crystal & symmetry & method & result & measured \\
\hline
Li2SrZnF6 & R3 & r2SCAN shifted to the HSE06 gap & n⊥c (λ = 589 nm) 1.47; refractive index nc at 589 nm 1.46 & - \\
AuGeP & R3m & r2SCAN shifted to the HSE06 gap & n⊥c (λ = 589 nm) 3.95; refractive index nc at 589 nm 4.04 & - \\
RbKF3 & Imma & r2SCAN shifted to the HSE06 gap & refractive index na at 589 nm 1.35; RI at 589 nm (along b) 1.36; refractive index nc at 589 nm 1.58 & - \\
Li2TaNbRu2Si2 & P-4m2 & r2SCAN shifted to the HSE06 gap & n⊥c (λ = 589 nm) 6.10; refractive index nc at 589 nm 6.18 & - \\
RbCoTiS3 & P21/m & r2SCAN shifted to the HSE06 gap & refractive index at 589 nm at 55° to the c axis 3.26; RI at 589 nm (along b) 2.77; real part of the refractive index at 589 nm with the electric field 30° off the a axis 2.61 & - \\
Fr2SiS3 & C2/m & r2SCAN+rVV10 shifted to the HSE06 gap & RI at 589 nm (along b) 1.93; real part of the refractive index at 589 nm with the electric field 24° off the a axis 2.01; refractive index at 589 nm at 59° to the c axis 2.03 & - \\
Ca2GeS4 & Ama2 & r2SCAN shifted to the HSE06 gap & refractive index na at 589 nm 2.31; RI at 589 nm (along b) 2.30; refractive index nc at 589 nm 2.36 & - \\
ordered Cs2.5Rb0.5Bi & P-6m2 & r2SCAN+rVV10 shifted to the HSE06 gap & n⊥c (λ = 589 nm) 2.68; refractive index nc at 589 nm 2.88 & - \\
InSn4As5 & R3m & r2SCAN+rVV10 shifted to the HSE06 gap & n⊥c (λ = 589 nm) 3.88; refractive index nc at 589 nm 3.47 & - \\
CsKSnSe2S & C2/m & r2SCAN+rVV10 shifted to the HSE06 gap & RI at 589 nm (along b) 2.05; real part of the refractive index at 589 nm with the electric field 62° off the a axis 2.20; refractive index at 589 nm at 24° to the c axis 2.26 & - \\
K4La3BiS8 & R-3m & r2SCAN+rVV10 shifted to the HSE06 gap & n⊥c (λ = 589 nm) 2.46; refractive index nc at 589 nm 2.27 & - \\
Fr2AgGa3F12 & R-3m & r2SCAN shifted to the HSE06 gap & n⊥c (λ = 589 nm) 1.52; refractive index nc at 589 nm 1.53 & - \\
ZnIn2TeS3 & P2/m & r2SCAN+rVV10 shifted to the HSE06 gap & RI at 589 nm (along b) 2.82; real part of the refractive index at 589 nm with the electric field 39° off the a axis 2.83; refractive index at 589 nm at 22° to the c axis 2.87 & - \\
Ca3Ti2O7 & Pbcn & r2SCAN shifted to the HSE06 gap & refractive index na at 589 nm 2.19; RI at 589 nm (along b) 2.17; refractive index nc at 589 nm 2.14 & Ca3Ti2O7 (Cmc21): refractive index = 2.22 (at 589 nm, in the basal plane), refractive index = 2.16 (at 589 nm, along c) \\
LaYZn2As2O2 & P4mm & r2SCAN shifted to the HSE06 gap & n⊥c (λ = 589 nm) 3.39; refractive index nc at 589 nm 3.09 & - \\
Sr2(CN2)Br2 & C2/m & r2SCAN shifted to the HSE06 gap & RI at 589 nm (along b) 1.75; refractive index at 589 nm at 23° to the c axis 1.76; real part of the refractive index at 589 nm with the electric field 16° off the a axis 2.01 & - \\